Computed values

Formula & Case & Theory & Remark & Vibrational frequency of N in the fixed host (lowest of three modes) [cm⁻¹] & Vibrational frequency of N in the fixed host (middle of three modes) [cm⁻¹] & Vibrational frequency of N in the fixed host (highest of three modes) [cm⁻¹] \\
\hline
interstitial N in the subsurface of Si-terminated ZrSi$_2$(021) & axes c < a < b, the most weakly bound atom of an adsorbed layer of 9.8 N atoms/nm² (6 per cell), with the others left on the surface, most stable site 2.58 to 5.16 Å deep & rev-vdW-DF2 & the layer reconstructs the surface, and other reconstructions may be lower & 451 & 530 & 557 \\
subsurface interstitial N under the Mo(100) surface & 1.3 N atoms/nm², most stable site 2.15 to 4.3 Å deep & rev-vdW-DF2 & - & 394 & 397 & 811 \\
atomic N at the stepped Ru(10$\bar{1}$5) surface & 5 N adatoms per cell (4.9 nm⁻²), the most weakly bound one in its preferred site while the rest remain adsorbed & rev-vdW-DF2 & - & 461 & 472 & 550 \\
one nitrogen atom introduced into the amorphous Ta$_{50}$C$_{25}$N$_{25}$ structure & in one cell, at the highest saddle of the easiest endless path, with nearby atoms Ta 2.01, C 2.06, Ta 2.09, Ta 2.13 Å away & r2SCAN & a learned potential made the glass; no mode is imaginary here, as the unstable one also moves the host & 169 & 459 & 612 \\